When Ga substituting for Ge (next to 3 S) in Ge5SSe3Te (R3m) (1 in 20) is calculated with DFT-PBEsol, the substitutional energy is -0.2 eV. We ran DFT-PBEsol on Ag substituting for Rh in ScHfRhZn (F-43m) (1 in 8) and found that its substitutional energy is 1.5 eV. When Na substituting for Ca in Ca2CoSi2O7 (P-421m) (1 in 8) is calculated with r²SCAN+rVV10, the substitutional energy is 3.2 eV. We ran MACE-MPA-0 (machine-learned potential) on a bromine atom occupying a selenium lattice site (site 1 of 6) in a sheet of WMo4S4Se6 (1 in every 12 substituted) and found that its substitutional energy is 0.6 eV. We ran DFT-r2SCAN on a nitrogen atom occupying an oxygen lattice site in SrIn2O4 (#227) (1 in every 16 substituted) and found that its substitutional energy is 5.0 eV. We ran TM on an indium atom occupying a gallium lattice site (site 1 of 4) in Ga6P5Sb (#8) (1 in every 18 substituted) (remark: doubtful: it includes the strain energy of another functional's geometry) and found that its substitutional energy is 0.4 eV. We ran r²SCAN+rVV10 on a lead atom occupying a platinum lattice site in L11 PtCu (#166) (1 in every 16 substituted) and found that its substitutional energy is 1.5 eV. When a tantalum atom occupying a scandium lattice site (site 3 of 3) in YSc3Cu4 (#123) (1 in every 12 substituted) is calculated with r²SCAN+SOC, the substitutional energy is 1.2 eV. When a titanium atom occupying a zirconium lattice site in ZrS (#129) (1 in every 16 substituted) is calculated with DFT-PBEsol, the substitutional energy is 0.5 eV. We ran DFT-PBEsol on a cadmium atom occupying an indium lattice site in TiAgZnIn (#99) (1 in every 8 substituted) and found that its substitutional energy is 0.1 eV. We ran r²SCAN+D3(BJ) on a nitrogen atom occupying a sulfur lattice site (next to 3 Mo) in TiMo3S2Se6 (#8) (1 in every 4 substituted) and found that its substitutional energy is 1.9 eV. We ran DFT-PBEsol on an yttrium atom occupying a calcium lattice site (10-fold site) in Ca5Pt2 (#2) (1 in every 20 substituted) and found that its substitutional energy is 0.0 eV. When a niobium atom occupying a zirconium lattice site (13-fold site) in Zr3AgZn2 (#123) (1 in every 12 substituted) is calculated with PET-OMat-S (machine-learned potential), the substitutional energy is 0.7 eV. When an arsenic atom occupying an iridium lattice site in A15 V3Ir (#223) (1 in every 8 substituted) is calculated with DFT-HSE06 (remark: doubtful: it includes the strain energy of another functional's geometry), the substitutional energy is 0.9 eV. When a tellurium atom occupying a selenium lattice site in YTlSSe (#186) (1 in every 8 substituted) is calculated with DFT-PBEsol, the substitutional energy is 0.8 eV. We ran DFT-r2SCAN on a germanium atom occupying an antimony lattice site in Ti5CuSb3 (#193) (1 in every 12 substituted) and found that its substitutional energy is -0.1 eV. We ran DFT-HSE06 on an iron atom occupying an iridium lattice site in Ca2RuIrSn4 (#38) (1 in every 4 substituted) and found that its substitutional energy is 1.7 eV. When Ga substituting for Si in SrAuSi (P-6m2) (1 in 8) is calculated with DFT-PBEsol, the substitutional energy is 0.1 eV. When an aluminum atom occupying a zinc lattice site in CaZnGe (#194) (1 in every 8 substituted) is calculated with DFT-HSE06, the substitutional energy is 0.5 eV. When an arsenic atom occupying a sulfur lattice site (site 3 of 3) in Hf2PtS6 (#164) (1 in every 24 substituted) is calculated with HSE06+D3(BJ), the substitutional energy is 3.3 eV. When a sulfur atom occupying an arsenic lattice site (next to 4 In) in In6GaP4As3 (#8) (1 in every 9 substituted) is calculated with r²SCAN+SOC (remark: doubtful: it includes the strain energy of another functional's geometry), the substitutional energy is 0.1 eV. When a bismuth atom occupying a tin lattice site in A15 Nb3Sn (1 in every 8 substituted) is calculated with DFT-PBEsol, the substitutional energy is 0.8 eV. When a germanium atom occupying an antimony lattice site in Ba2Mg4Sn3Sb (#115) (1 in every 4 substituted) is calculated with PET-MAD-S 1.6 (machine-learned potential), the substitutional energy is 0.6 eV. When Y substituting for Sr (16-fold site) in Sr3Ag11 (C2/m) (1 in 6) is calculated with DFT-HSE06, the substitutional energy is 0.1 eV. We ran DFT-r2SCAN on an arsenic atom occupying a tellurium lattice site (next to 4 Cd) in ordered Cd0.75Hg0.25Te (#38) (1 in every 16 substituted) (remark: doubtful) and found that its substitutional energy is 1.5 eV. We ran DFT-r2SCAN on a sulfur atom occupying a silicon lattice site (site 2 of 2) in orthorhombic FeSi2 (1 in every 16 substituted) (remark: doubtful: it includes the strain energy of another functional's geometry) and found that its substitutional energy is 1.8 eV. We ran MS0 on a titanium atom occupying a zirconium lattice site (site 1 of 3) in HfZr3Sn2N2 (#156) (1 in every 12 substituted) (remark: doubtful: it includes the strain energy of another functional's geometry) and found that its substitutional energy is 0.3 eV. We ran PET-OMat-S (machine-learned potential) on Ni substituting for Co (3-fold site) in Mn2Co21B6 (Fm-3m) (1 in 21) and found that its substitutional energy is -0.1 eV. We ran MS-B86bl on an oxygen atom occupying a fluorine lattice site (site 2 of 3) in SbAuF6 (#2) (1 in every 24 substituted) (remark: doubtful: it includes the strain energy of another functional's geometry) and found that its substitutional energy is 2.1 eV. When a chlorine atom occupying an oxygen lattice site (site 1 of 6) in KNaNb2O6 (#6) (1 in every 24 substituted) is calculated with SevenNet-0 (machine-learned potential), the substitutional energy is 1.7 eV. When Sb substituting for As in Rb2SrCaAs2 (P-4m2) (1 in 8) is calculated with PET-OMat-S (machine-learned potential), the substitutional energy is 0.1 eV. When Zr substituting for Ta in HfTaAg (P4/nmm) (1 in 8) is calculated with r²SCAN+SOC (remark: doubtful: it includes the strain energy of another functional's geometry), the substitutional energy is 0.3 eV.